{"compound": "a-Hf0.7La0.3O0.74N0.74", "method": "r2SCAN+rVV10", "remark": "a learned potential made the glass", "harmonic specific heat at 100 K [kJ/(kg K)]": 0.122, "harmonic specific heat at 150 K [kJ/(kg K)]": 0.172, "harmonic specific heat at 200 K [kJ/(kg K)]": 0.210, "harmonic specific heat at 250 K [kJ/(kg K)]": 0.237, "harmonic specific heat at 300 K [kJ/(kg K)]": 0.257, "harmonic specific heat at 400 K [kJ/(kg K)]": 0.283}
{"compound": "a-In13Se87 (at.%)", "method": "r2SCAN+rVV10", "remark": "a learned potential made the glass", "harmonic specific heat at 100 K [kJ/(kg K)]": 0.221, "harmonic specific heat at 150 K [kJ/(kg K)]": 0.256, "harmonic specific heat at 200 K [kJ/(kg K)]": 0.272, "harmonic specific heat at 250 K [kJ/(kg K)]": 0.281, "harmonic specific heat at 300 K [kJ/(kg K)]": 0.286, "harmonic specific heat at 400 K [kJ/(kg K)]": 0.291}